Calculated properties

r2SCAN with HSE06 band edges predicts that O vacancy in Na3VO4·3H2O (R3) (site 3a at 0 0 0.81, in the growth that favours it most) (remark: further charges may be stable) has a formation energy at the VBM for charge state +2 of -3.50 eV.
r2SCAN with HSE06 band edges gives the Mo_{Al} defect in Mo3Al2O12 (Pbcn) (at the allowed chemical potentials that minimize its formation energy) a formation energy at the VBM for charge state 0 of 0.83 eV.
r2SCAN with HSE06 band edges predicts that the Gd_{Ga} defect in beta-Ga2O3 (C2/m) (Wyckoff 4i, x = 0.34, y = 0, z = 0.19, growth conditions giving the defect its lowest formation energy) has a formation energy at the VBM for charge state 0 of 1.71 eV.
r2SCAN with HSE06 band edges gives a vanadium-for-La substitution in La2BaO4 (Fd-3m) (at the allowed chemical potentials that minimize its formation energy) (remark: further charges may be stable) a formation energy at the VBM for charge state +2 of -4.03 eV, a formation energy at the VBM for charge state +1 of -1.23 eV, a formation energy at the VBM for charge state 0 of 2.33 eV, a formation energy at the VBM for charge state -1 of 6.44 eV, a formation energy at the VBM for charge state -2 of 10.90 eV and a formation energy at the VBM for charge state -3 of 15.66 eV.